When amorphous Al2O3–HfO2–Ta2O5 (68.1 mol% Al2O3, 27.6 mol% HfO2, 4.3 mol% Ta2O5) is calculated with r²SCAN+rVV10 (remark: a learned potential made the glass), the mean Born effective charge of aluminum is 2.88 e, the mean Born effective charge of hafnium is 4.62 e, the mean Born effective charge of oxygen is -2.00 e and the mean Born effective charge of tantalum is 5.17 e.
We ran r²SCAN+rVV10 on amorphous Ga2O3–SiO2–WO3 (34.2 mol% Ga2O3, 40.3 mol% SiO2, 25.5 mol% WO3) (remark: a learned potential made the glass) and found that its mean Born effective charge of gallium is 2.95 e, its mean Born effective charge of oxygen is -1.75 e, its mean Born effective charge of silicon is 3.36 e and its mean Born effective charge of tungsten is 4.73 e.